## chlorine-terminated Si₀.₅Ge₀.₅ (100) in the 2×1 reconstruction with singly capped dimer atoms, recoil ejection of SiCl from the surface, kick along the outward normal to the group SiCl as a whole, which has 2 Si-Si and 1 Si-Ge bonds to the surface and whose Si lies 2.10 Å below the highest atom, 1.22 nm² cell at 0 K, one trajectory after a recoil of 8.721 eV
r2SCAN molecular dynamics results
force pulling the SiCl back (at 120.33 fs): 0.56 eV/Å
force pulling the SiCl back (at 151.7 fs): 0.32 eV/Å

## Si(100)(2×1) with OH–Si–Si–H dimers all oriented the same way in the row, after Cl replaces 0.8 OH/nm², recoil ejection of SiCl from the surface, kick along the outward normal to the group SiCl as a whole, which has 3 Si-Si bonds to the surface and whose Si lies 2.10 Å below the highest atom, 1.18 nm² cell at 0 K, one trajectory after a recoil of 10.16 eV
r2SCAN molecular dynamics results
force pulling the SiCl back (at 10.3 fs): 3.64 eV/Å
force pulling the SiCl back (at 19.3 fs): 4.67 eV/Å
force pulling the SiCl back (at 31.3 fs): 4.05 eV/Å
force pulling the SiCl back (at 46.3 fs): 2.45 eV/Å
force pulling the SiCl back (at 62.8 fs): 1.84 eV/Å
force pulling the SiCl back (at 85.3 fs): 1.42 eV/Å